Q: What does HSE06 on r2SCAN+rVV10 geometries give for a free-standing (011) film of 8 cation layers cut from monoclinic (P21/c) Hf0.5Zr0.5O2 (Hf and Zr in alternate planes, at -3% biaxial strain, bare) (remark: this method missed its lab check; the k-mesh can miss a band edge)?
A: The depth of the bulk valence band maximum below the higher of the two surface vacuum levels is 8.35 eV and the ionisation potential from the bulk valence band maximum at the lower-vacuum-level face is 8.25 eV.

Task: estimate the HSE06 on r2SCAN+rVV10 geometries result for a free-standing (110) film of 4 cation layers cut from monoclinic (P21/c) ZrO2 (bare) (remark: not checked against measurements; the k-mesh can miss a band edge).
Answer: ionisation potential averaged over the two faces 6.90 eV, E_vac − E_CBM averaged over both faces 1.62 eV and theoretical band gap (counting any surface states) 5.28 eV

Q: What does one-shot HSE06 on r2SCAN+rVV10 orbitals and geometries give for a free-standing (100) film of 8 cation layers cut from antipolar orthorhombic (Pbca) HfO2 (indexed on a 10.0 × 5.2 × 5.0 Å cell, bare) (remark: this method missed its lab check; the k-mesh can miss a band edge)?
A: The IE from the bulk valence band edge (two-face mean) is 8.73 eV.